Simulation summary

## BiBr$_{3}$ (space group C2/m, No. 12), Sn$_{\mathrm{Bi}}$, 1 of 8 replaced
rev-vdW-DF2 results
net μ$_{spin}$ per cell: 0.999 Bohr magnetons
highest spin magnetic moment among all atomic sites: 0.254 Bohr magnetons

## Al3P2As (space group P3m1), Ti substituting for Al (next to 4 P), 1 in 12
PBE results
net μ$_{spin}$ per cell: 1 Bohr magnetons
highest spin magnetic moment among all atomic sites: 0.629 Bohr magnetons

## Mn$_{3}$MgTe$_{4}$ (space group P$\bar{4}$m2, No. 115), neutral Vac$_{\mathrm{Mg}}$, 32-atom simulation cell
PBEsol results
remark: doubtful: the moment doesn't fit the electron count, so bands are partly filled on this k-mesh
net μ$_{spin}$ per cell: 1.408 Bohr magnetons
highest spin magnetic moment among all atomic sites: 4.031 Bohr magnetons

## InCdYO$_{4}$ (space group R3m, No. 160), neutral Vac$_{\mathrm{In}}$, 28-atom simulation cell
RPBE results
net μ$_{spin}$ per cell: 3 Bohr magnetons
highest spin magnetic moment among all atomic sites: 0.511 Bohr magnetons

## AlGa$_{5}$As$_{6}$ (space group R3, No. 146), neutral As$_{\mathrm{Ga}}$ (site 3 of 3), 48-atom simulation cell
r²SCAN+rVV10 results
remark: doubtful
net μ$_{spin}$ per cell: 0.000 Bohr magnetons

## GeSi$_{5}$N$_{8}$ (space group Pm, No. 6), neutral Vac$_{\mathrm{N}}$ (site 1 of 8), 28-atom simulation cell
PBE+D3(BJ) results
net μ$_{spin}$ per cell: 1 Bohr magnetons
highest spin magnetic moment among all atomic sites: 0.535 Bohr magnetons

## ScSbTe$_{3}$, Pb$_{\mathrm{Sc}}$ in a sheet, 1 of 4 replaced
HSE06 results
remark: doubtful
net μ$_{spin}$ per cell: 0.000 Bohr magnetons
highest spin magnetic moment among all atomic sites: 0.000 Bohr magnetons

## AlGaSc$_{2}$O$_{6}$ (space group R3, No. 146), Hf$_{\mathrm{Sc}}$ (site 1 of 2), 1 of 8 replaced
PBE results
remark: doubtful: the moment doesn't fit the electron count, so bands are partly filled on this k-mesh
net μ$_{spin}$ per cell: 0.509 Bohr magnetons
highest spin magnetic moment among all atomic sites: 0.048 Bohr magnetons

## ZrBaO$_{3}$ (space group R$\bar{3}$m, No. 166), Bi$_{\mathrm{Zr}}$, biaxial ε$_{∥}$ = -2% on (111), 14.3% Bi
r2SCAN results
net μ$_{spin}$ per cell: 1 Bohr magnetons
highest spin magnetic moment among all atomic sites: 0.166 Bohr magnetons

## HfGeO$_{4}$ (space group Cmmm, No. 65), N$_{\mathrm{O}}$ (next to 1 Ge and 2 Hf), x_N = 3.12%
PBE results
net μ$_{spin}$ per cell: 1 Bohr magnetons
highest spin magnetic moment among all atomic sites: 0.486 Bohr magnetons

## MnNa$_{2}$Cl$_{4}$ (space group Pbam, No. 55), neutral Cu$_{\mathrm{i}}$, 28-atom simulation cell
PBEsol results
net μ$_{spin}$ per cell: 19 Bohr magnetons
highest spin magnetic moment among all atomic sites: 4.175 Bohr magnetons

## GeSiO$_{4}$ (space group C222$_{1}$, No. 20), Sb$_{\mathrm{Ge}}$, 1 of 4 replaced
LDA results
net μ$_{spin}$ per cell: 1 Bohr magnetons
highest spin magnetic moment among all atomic sites: 0.459 Bohr magnetons

## Sr2ZrRuO6 (space group I4/m), neutral Sr vacancy, 30-atom cell
HSE06 results
net μ$_{spin}$ per cell: 8 Bohr magnetons
highest spin magnetic moment among all atomic sites: 1.945 Bohr magnetons

## GaIn$_{2}$LuO$_{6}$ (space group R3, No. 146), neutral Vac$_{\mathrm{Ga}}$, 40-atom simulation cell
RPBE results
net μ$_{spin}$ per cell: 3 Bohr magnetons
highest spin magnetic moment among all atomic sites: 0.377 Bohr magnetons

## theta-Al2O3 (space group C2/m), Zr substituting for Al (4-fold site), 1 in 12
LDA results
net μ$_{spin}$ per cell: 0.999 Bohr magnetons

## K2TaBiO6 (space group Fm-3m), F substituting for O, 1 in 18
PBE results
remark: doubtful
net μ$_{spin}$ per cell: 0.443 Bohr magnetons
highest spin magnetic moment among all atomic sites: 0.088 Bohr magnetons

## chalcopyrite AlAgTe$_{2}$, Hg$_{\mathrm{Ag}}$, x_Hg = 12.5%
r2SCAN results
remark: doubtful: the moment doesn't fit the electron count, so bands are partly filled on this k-mesh
net μ$_{spin}$ per cell: 0.501 Bohr magnetons
highest spin magnetic moment among all atomic sites: 0.129 Bohr magnetons

## BiSb$_{3}$Se$_{3}$Te$_{3}$, neutral Se$_{\mathrm{Sb}}$ (next to 1 Se and 5 Te) in a sheet, 20-atom simulation cell
PBEsol results
remark: doubtful
net μ$_{spin}$ per cell: 0.333 Bohr magnetons
highest spin magnetic moment among all atomic sites: 0.073 Bohr magnetons

## BiLiO$_{3}$ (space group R$\bar{3}$, No. 148), neutral Vac$_{\mathrm{Bi}}$, 40-atom simulation cell
r2SCAN results
net μ$_{spin}$ per cell: 5 Bohr magnetons
highest spin magnetic moment among all atomic sites: 0.748 Bohr magnetons

## Hf$_{2}$ZrBa$_{3}$O$_{9}$ (space group P4/mmm, No. 123), neutral Vac$_{\mathrm{Ba}}$ (site 1 of 2), 30-atom simulation cell
PBEsol results
remark: doubtful
net μ$_{spin}$ per cell: 1.964 Bohr magnetons

## 2H-AlP, neutral Vac$_{\mathrm{Al}}$, 36-atom simulation cell
LDA results
remark: doubtful: the moment doesn't fit the electron count, so bands are partly filled on this k-mesh
net μ$_{spin}$ per cell: 1.481 Bohr magnetons
highest spin magnetic moment among all atomic sites: 0.544 Bohr magnetons

## Hf$_{3}$S$_{4}$Se$_{2}$ (space group P3m1, No. 156), neutral Vac$_{\mathrm{Se}}$ (site 1 of 2), 36-atom simulation cell
optB88-vdW results
remark: doubtful: the moment doesn't fit the electron count, so bands are partly filled on this k-mesh
net μ$_{spin}$ per cell: 0.737 Bohr magnetons
highest spin magnetic moment among all atomic sites: 0.092 Bohr magnetons

## Mg2SnSiN4 (space group I-4), C substituting for N, 1 in 16
PBE results
net μ$_{spin}$ per cell: 0.999 Bohr magnetons
highest spin magnetic moment among all atomic sites: 0.336 Bohr magnetons

## Al$_{3}$GaO$_{6}$ (space group R3, No. 146), Pb$_{\mathrm{Ga}}$, 1 of 4 replaced
LDA results
net μ$_{spin}$ per cell: 0.997 Bohr magnetons
highest spin magnetic moment among all atomic sites: 0.494 Bohr magnetons

## In$_{2}$Sc$_{3}$N$_{5}$ (space group R$\bar{3}$m, No. 166), Ti$_{\mathrm{Sc}}$ (site 1 of 2), x_Ti = 16.7%
PBEsol results
remark: doubtful
net μ$_{spin}$ per cell: 0.126 Bohr magnetons
highest spin magnetic moment among all atomic sites: 0.071 Bohr magnetons

## Al$_{4}$TeSe$_{2}$S (space group P3m1, No. 156), I$_{\mathrm{Se}}$ (site 2 of 2), 1 of 8 replaced
r²SCAN+D3(BJ) results
remark: doubtful
net μ$_{spin}$ per cell: 1 Bohr magnetons

## Ga$_{2}$In$_{2}$AsSb$_{3}$ (space group P1, No. 1), Ti$_{\mathrm{Ga}}$ (next to 4 Sb), 1 of 8 replaced
WC results
remark: doubtful: the moment doesn't fit the electron count, so bands are partly filled on this k-mesh
net μ$_{spin}$ per cell: 0.750 Bohr magnetons
highest spin magnetic moment among all atomic sites: 0.816 Bohr magnetons

## Pb2HfTiO6 (space group R3m), Ag substituting for Pb (site 2 of 2), 25% Ag
revTPSS results
net μ$_{spin}$ per cell: 1 Bohr magnetons
highest spin magnetic moment among all atomic sites: 0.336 Bohr magnetons

## MgZn3O4 (space group I222), N substituting for O, under -1.5% of biaxial strain in the (100) plane, 1 in 16
PBE results
net μ$_{spin}$ per cell: 1 Bohr magnetons
highest spin magnetic moment among all atomic sites: 0.415 Bohr magnetons

## In2Ga5AlSe8 (space group P3m1), Hg substituting for Ga (site 5 of 5), 1 in 20
r²SCAN+D4 results
remark: doubtful: the moment doesn't fit the electron count, so bands are partly filled on this k-mesh
net μ$_{spin}$ per cell: 0.556 Bohr magnetons
highest spin magnetic moment among all atomic sites: 0.035 Bohr magnetons

## wurtzite CdSe, As$_{\mathrm{Se}}$, 1 of 18 replaced
rSCAN results
remark: doubtful: the moment doesn't fit the electron count, so bands are partly filled on this k-mesh
net μ$_{spin}$ per cell: 0.600 Bohr magnetons
highest spin magnetic moment among all atomic sites: 0.128 Bohr magnetons

## TiSiC2 (space group P3m1), P substituting for C (site 6 of 6), 1 in 24
PBEsol results
remark: doubtful: the moment doesn't fit the electron count, so bands are partly filled on this k-mesh
net μ$_{spin}$ per cell: 0.875 Bohr magnetons
highest spin magnetic moment among all atomic sites: 0.080 Bohr magnetons